Calculated properties

Formula, Symmetry, experimental value, Functional, Remark, ΔEf [eV atom⁻¹]
tetragonal CuIr2Nb, "I4/mmm, No. 139", -, HSE06, -, -0.5
monoclinic CuBr2, "C2/m, No. 12", formation enthalpy = -142 kJ/mol (monoclinic), LDA, doubtful: it includes the strain energy of another functional's geometry, -0.6
tetragonal BiAgNi6, "P4/mmm, No. 123", -, PET-OMat-S (machine-learned potential), -, 0.2
rhombohedral Sc5C, "R-3m, No. 166", -, GAM, doubtful: it includes the strain energy of another functional's geometry, 0.0